DFT results

## Cu2FeSiS4 (I-42m)
SevenNet-l3i5 (machine-learned potential) results
remark: not the ground state
B$_{0}$: 80 GPa

## Zr$_{4}$N$_{3}$ (#65)
hybrid DFT (HSE06) results
formation enthalpy: -1.64 eV atom⁻¹

## VNb$_{3}$C$_{2}$N$_{2}$ (#156)
DFT (r2SCAN) results
volumetric mass density: 7.441 g/cm3
average nearest-neighbor distance ⟨d$_{NN}$⟩: 2.184 Å
a: 2.958 Å
lattice parameter c: 11.24 Å
V-site bond length averaged over the 6 nearest neighbours: 2.142 Å

## ZrTi$_{4}$C$_{5}$ (#87)
DFT (r2SCAN) results
phonon resistivity ρ$_{ph}$ perpendicular to c at T = 300 K: 16.33 micro-ohm cm
phonon-induced electrical resistivity in the c direction at 300 K: 17.12 micro-ohm cm
electron-phonon interaction constant lambda: 0.235
electron mean free path (EMFP) at 300 K: 18.00 nm

## Mg$_{2}$ScCu$_{3}$ (#123)
DFT-PBEsol results
DOS within ~0.2 eV of E$_{F}$: 0.455 states/eV per atom
polycrystalline shear modulus in the Voigt-Reuss-Hill approximation: 35.83 GPa
aggregate Young's modulus Y (VRH): 93.53 GPa
second-order elastic constant C$_{11}$: 104.1 GPa
second-order elastic constant C$_{12}$: 60.72 GPa
second-order elastic constant C$_{13}$: 72.53 GPa

## HfZrS$_{3}$Se (#6)
DFT (LDA) results
formation enthalpy: -1.71 eV atom⁻¹

## BaAg$_{2}$TiF$_{8}$ (#10), +1.5% (100) biaxial strain
PBEsol+U results
average volume per atom: 15.7 Å³ per atom

## HRhS2 (Pmn21)
HSE12 results
calculated smallest direct gap: 2.049 eV

## TaNbMn$_{2}$ (#123)
DFT (r2SCAN) results
remark: without LO-TO splitting
highest optical phonon frequency at Γ: 300 cm⁻¹

## SrAcGaO$_{4}$ (#107)
DFT-PBEsol results
total (electronic + ionic) dielectric constant: 24.4

## NiRu$_{3}$ (#12)
DFT (r2SCAN) results
Ni-site bond length averaged over the 12 nearest neighbours: 2.630 Å

## SrBaLi2P2 (Imm2)
DFT-PBEsol results
polycrystalline shear modulus in the Voigt-Reuss-Hill approximation: 33.85 GPa
aggregate Young's modulus Y (VRH): 81.15 GPa
highest Gamma-point phonon wavenumber of the calculated cell: 418.5 cm⁻¹
energy relative to the composition-weighted average of LiBaP and LiSrP in their P63/mmc forms: 9.465 meV per atom
polycrystalline Poisson's ratio ν (Hill average): 0.199
speed of sound (longitudinal, polycrystalline): 5.005 km/s